Computed values

According to PBEsol+D3(BJ), the tetragonal potassium borohydride (100) surface (7.0 Å film) has an ionization potential of 6.2 eV.

At the LDA level, silver at the molybdenum position in hexagonal MoAl5 (P6322, hexagonal) (1 in 6) shows a density of states within about 0.4 eV of the Fermi level of 0.281 states/eV per atom.

At the r²SCAN level, a neutral scandium vacancy (site 2 of 2) in monoclinic Sc3InAl2N6 (C2/m, monoclinic) (36-atom cell) (remark: doubtful: the moment doesn't fit the electron count, so bands are partly filled on this k-mesh) shows a net spin moment of the cell of 2.815 μB and a largest spin moment on one atom of 0.437 μB.

At the r²SCAN level, the tetragonal MgAg2GeTe4 (100) surface (I-42m, tetragonal) (9.5 Å film) shows a surface energy of 0.6 J/m².

At the HISS level, the (100) face of tetragonal IrB (iridium monoboride) (P4/nmm, tetragonal) (17.1 Å film) shows a work function of 5.0 eV.

At the PBEsol level, the (11-20) surface of IrCo3 (P-6m2) (5.2 Å film) shows a net moment of 1.4 μB per atom.

At the PBEsol+D3(BJ) level, the (0001) surface of Mg4Zn3 (P63/m) (9.2 Å film) shows a calculated band gap of 0.0 eV.

According to HSEsol, cubic NpB12 (neptunium dodecaboride) (Fm-3m, cubic) has a density of states within about 0.4 eV of the Fermi level of 0.093 states/eV per atom, a spin polarisation near the Fermi level of -13.25 % and a largest spin moment on one atom of 2.926 μB.

According to HSE06, the trigonal ZrTi3C2S2 (11-20) surface (P3m1, trigonal) (8.1 Å film) has a work function of 3.4 eV.

According to LDA, monoclinic RuZn3Cd3 (C2/m, monoclinic) (remark: doubtful: it includes the strain energy of another functional's geometry) has an energy of mixing from RuZn6 and RuCd6 in the Fm-3m structure of 78.79 meV/atom.

At the HSE06 level, the orthorhombic Cs2TlSb (010) surface (Imm2, orthorhombic) (9.4 Å film) shows a surface energy of 0.2 J/m².

According to PBEsol, the tetragonal LaPdMnGe2 (100) surface (I-4m2, tetragonal) (4.2 Å film) has a work function of 3.7 eV.

At the PBEsol level, CaMgAg2Au3 (C2) shows an energy of formation of -0.5 eV per atom.

At the PBEsol level, a neutral oxygen vacancy (site 1 of 4) in monoclinic Fe2P2O7 (ferrous pyrophosphate) (P21/c, monoclinic) (44-atom cell) shows a calculated widest gap near the Fermi level of 0.671 eV and a calculated gap between filled and empty levels of 0.000 eV.

According to SevenNet-0 (machine-learned potential), monoclinic Mg2NbN3 (C2/c, monoclinic) has an energy of formation of -1.0 eV per atom.

At the HSE06 level, the tetragonal Sc5Si3 (101) surface (I4/mcm, tetragonal) (7.1 Å film) shows a density of states within about 0.2 eV of the Fermi level of 0.618 states/eV per atom.

According to r²SCAN, monoclinic Cd2SnGeAs4 (C2, monoclinic) has an energy of mixing from CdSnAs2 and CdGeAs2 in the I-42d structure of 3.384 meV/atom.

According to SevenNet-0 (machine-learned potential), ruthenium at the iridium position in orthorhombic La3IrO7 (Cmcm, orthorhombic) (1 in 4) has a substitution energy of -0.7 eV.

At the r²SCAN level, the rhombohedral Sn4Bi2P (10-11) surface (R-3m, rhombohedral) (7.4 Å film) shows a surface energy of 0.3 J/m².

According to PET-OMat-S (machine-learned potential), Nb substituting for Hf in Hf3ZrC2 (R-3m) (1 in 12) has a substitution energy of 0.4 eV.

According to PBEsol, monoclinic Ba5Mg4In4 (C2/m, monoclinic) (remark: doubtful: it relaxed to a cell whose proportions differ from the given one's by over 8%) has a bulk modulus of 26 GPa.

At the mBEEF level, nickel at the silver position (12-fold site) in tetragonal Ag3Cu4 (I4/mmm, tetragonal) (1 in 15) shows a density of states within about 0.4 eV of the Fermi level of 0.308 states/eV per atom.

According to r²SCAN, a neutral rhodium vacancy in trigonal Rh2Pt7 (P-31m, trigonal) (27-atom cell) has a mean outward shift of the defect site's first shell of neighbours of -0.056 Å and a largest shift of a host atom of 0.070 Å.

According to PBEsol, the tetragonal CeFe2P2 (100) surface (I4/mmm, tetragonal) (5.7 Å film) has a surface energy of 2.3 J/m².